First-principles data

LiGeSiN3 [Cc] / G0W0 from r2SCAN (with r2SCAN's spin-orbit coupling added) / calculated minimum direct band gap (G0W0+SOC): 6.30 eV / lowest direct bandgap relative to the fundamental bandgap (one-shot GW with spin-orbit interaction): 0.36 eV
Be2Ge2SbAs3 [C2] / G0W0 from r2SCAN (with r2SCAN's spin-orbit coupling added) / calculated minimum direct band gap (G0W0+SOC): 1.37 eV / lowest direct bandgap relative to the fundamental bandgap (one-shot GW with spin-orbit interaction): 0.36 eV
Cd(SH)Cl [P63mc] / G0W0 from r2SCAN (with r2SCAN's spin-orbit coupling added) / calculated minimum direct band gap (G0W0+SOC): 4.35 eV / lowest direct bandgap relative to the fundamental bandgap (one-shot GW with spin-orbit interaction): 0.00 eV
ScGaTe3 [Cmc21] / G0W0 from r2SCAN (with r2SCAN's spin-orbit coupling added) / calculated minimum direct band gap (G0W0+SOC): 1.13 eV / lowest direct bandgap relative to the fundamental bandgap (one-shot GW with spin-orbit interaction): 0.00 eV
NaSrSbSe3 [P1] / G0W0 from r2SCAN (with r2SCAN's spin-orbit coupling added) / calculated minimum direct band gap (G0W0+SOC): 2.66 eV / lowest direct bandgap relative to the fundamental bandgap (one-shot GW with spin-orbit interaction): 0.05 eV
CdSiTe3 [C2221] / G0W0 from r2SCAN (with r2SCAN's spin-orbit coupling added) / calculated minimum direct band gap (G0W0+SOC): 2.01 eV / lowest direct bandgap relative to the fundamental bandgap (one-shot GW with spin-orbit interaction): 0.00 eV
corundum-type Mg4Ta2O9 [P-3c1] / G0W0 from r2SCAN (with r2SCAN's spin-orbit coupling added) / calculated minimum direct band gap (G0W0+SOC): 6.88 eV / lowest direct bandgap relative to the fundamental bandgap (one-shot GW with spin-orbit interaction): 0.00 eV
B4As3S4 [P312] / G0W0 from r2SCAN (with r2SCAN's spin-orbit coupling added) / calculated minimum direct band gap (G0W0+SOC): 2.55 eV / lowest direct bandgap relative to the fundamental bandgap (one-shot GW with spin-orbit interaction): 0.21 eV
Na3Mg2NbO6 [Fddd] / G0W0 from r2SCAN (with r2SCAN's spin-orbit coupling added) / calculated minimum direct band gap (G0W0+SOC): 6.39 eV / lowest direct bandgap relative to the fundamental bandgap (one-shot GW with spin-orbit interaction): 0.00 eV
BiIn2O2F5 [Pnma] / G0W0 from r2SCAN (with r2SCAN's spin-orbit coupling added) / calculated minimum direct band gap (G0W0+SOC): 3.98 eV / lowest direct bandgap relative to the fundamental bandgap (one-shot GW with spin-orbit interaction): 0.00 eV
CsMgBi [P63/mmc] / G0W0 from r2SCAN (with r2SCAN's spin-orbit coupling added) / calculated minimum direct band gap (G0W0+SOC): 0.48 eV / lowest direct bandgap relative to the fundamental bandgap (one-shot GW with spin-orbit interaction): 0.00 eV
HgCdZn2Te4 [I-4] / G0W0 from r2SCAN (with r2SCAN's spin-orbit coupling added) / calculated minimum direct band gap (G0W0+SOC): 1.31 eV / lowest direct bandgap relative to the fundamental bandgap (one-shot GW with spin-orbit interaction): 0.00 eV
CsCa2NH2 [P-3m1] / G0W0 from r2SCAN (with r2SCAN's spin-orbit coupling added) / calculated minimum direct band gap (G0W0+SOC): 1.85 eV / lowest direct bandgap relative to the fundamental bandgap (one-shot GW with spin-orbit interaction): 0.00 eV
Ca6Bi2S9 [Cmcm] / G0W0 from r2SCAN (with r2SCAN's spin-orbit coupling added) / calculated minimum direct band gap (G0W0+SOC): 2.81 eV / lowest direct bandgap relative to the fundamental bandgap (one-shot GW with spin-orbit interaction): 0.30 eV
Zn4Al2SbAsSe4 [C2] / G0W0 from r2SCAN (with r2SCAN's spin-orbit coupling added) / calculated minimum direct band gap (G0W0+SOC): 1.98 eV / lowest direct bandgap relative to the fundamental bandgap (one-shot GW with spin-orbit interaction): 0.00 eV
Ca3Zr2O7 [Cmc21] / G0W0 from r2SCAN (with r2SCAN's spin-orbit coupling added) / calculated minimum direct band gap (G0W0+SOC): 6.45 eV / lowest direct bandgap relative to the fundamental bandgap (one-shot GW with spin-orbit interaction): 0.11 eV
CdBeS2 [I-42d] / G0W0 from r2SCAN (with r2SCAN's spin-orbit coupling added) / calculated minimum direct band gap (G0W0+SOC): 3.99 eV / lowest direct bandgap relative to the fundamental bandgap (one-shot GW with spin-orbit interaction): 0.00 eV
Mg9PdSi10P20 [P1] / G0W0 from r2SCAN (with r2SCAN's spin-orbit coupling added) / calculated minimum direct band gap (G0W0+SOC): 1.99 eV / lowest direct bandgap relative to the fundamental bandgap (one-shot GW with spin-orbit interaction): 0.15 eV
Cd2RuCl6 [C2/m] / G0W0 from r2SCAN (with r2SCAN's spin-orbit coupling added) / calculated minimum direct band gap (G0W0+SOC): 3.17 eV / lowest direct bandgap relative to the fundamental bandgap (one-shot GW with spin-orbit interaction): 0.08 eV
Ca3PbSe3S [Pm-3m] / G0W0 from r2SCAN (with r2SCAN's spin-orbit coupling added) / calculated minimum direct band gap (G0W0+SOC): 0.71 eV / lowest direct bandgap relative to the fundamental bandgap (one-shot GW with spin-orbit interaction): 0.00 eV
aluminum nitride (AlN) [P4/nmm] / G0W0 from r2SCAN / calculated minimum direct band gap (G0W0+SOC): 5.91 eV / lowest direct bandgap relative to the fundamental bandgap (one-shot GW with spin-orbit interaction): 0.77 eV
Cd3BeO4 [P-43n] / G0W0 from r2SCAN (with r2SCAN's spin-orbit coupling added) / calculated minimum direct band gap (G0W0+SOC): 1.54 eV / lowest direct bandgap relative to the fundamental bandgap (one-shot GW with spin-orbit interaction): 0.02 eV
Ca15Ge8SiO32 [P1] / G0W0 from r2SCAN (with r2SCAN's spin-orbit coupling added) / calculated minimum direct band gap (G0W0+SOC): 5.19 eV / lowest direct bandgap relative to the fundamental bandgap (one-shot GW with spin-orbit interaction): 0.32 eV
Zn2GeS4 [I-42m] / G0W0 from r2SCAN (with r2SCAN's spin-orbit coupling added) / calculated minimum direct band gap (G0W0+SOC): 4.01 eV / lowest direct bandgap relative to the fundamental bandgap (one-shot GW with spin-orbit interaction): 0.00 eV
HgZn2BeTe4 [P-42m] / G0W0 from r2SCAN (with r2SCAN's spin-orbit coupling added) / calculated minimum direct band gap (G0W0+SOC): 1.68 eV / lowest direct bandgap relative to the fundamental bandgap (one-shot GW with spin-orbit interaction): 0.00 eV
K2CdTe2 [Ibam] / G0W0 from r2SCAN (with r2SCAN's spin-orbit coupling added) / calculated minimum direct band gap (G0W0+SOC): 3.15 eV / lowest direct bandgap relative to the fundamental bandgap (one-shot GW with spin-orbit interaction): 0.00 eV
Ga3AlN4 [Pm] / G0W0 from r2SCAN (with r2SCAN's spin-orbit coupling added) / calculated minimum direct band gap (G0W0+SOC): 4.11 eV / lowest direct bandgap relative to the fundamental bandgap (one-shot GW with spin-orbit interaction): 0.00 eV
BaNb2WO6 [P-62m] / G0W0 from r2SCAN (with r2SCAN's spin-orbit coupling added) / calculated minimum direct band gap (G0W0+SOC): 2.46 eV / lowest direct bandgap relative to the fundamental bandgap (one-shot GW with spin-orbit interaction): 0.12 eV
BiInSe3 [R3m] / G0W0 from r2SCAN (with r2SCAN's spin-orbit coupling added) / calculated minimum direct band gap (G0W0+SOC): 0.81 eV / lowest direct bandgap relative to the fundamental bandgap (one-shot GW with spin-orbit interaction): 0.06 eV
PbHgS2 [R-3m] / G0W0 from r2SCAN (with r2SCAN's spin-orbit coupling added) / calculated minimum direct band gap (G0W0+SOC): 1.35 eV / lowest direct bandgap relative to the fundamental bandgap (one-shot GW with spin-orbit interaction): 0.71 eV
Ga3IO8 [Cmmm] / G0W0 from r2SCAN (with r2SCAN's spin-orbit coupling added) / calculated minimum direct band gap (G0W0+SOC): 2.37 eV / lowest direct bandgap relative to the fundamental bandgap (one-shot GW with spin-orbit interaction): 0.00 eV
BaAgTeF [P4/nmm] / G0W0 from r2SCAN (with r2SCAN's spin-orbit coupling added) / calculated minimum direct band gap (G0W0+SOC): 2.61 eV / lowest direct bandgap relative to the fundamental bandgap (one-shot GW with spin-orbit interaction): 0.00 eV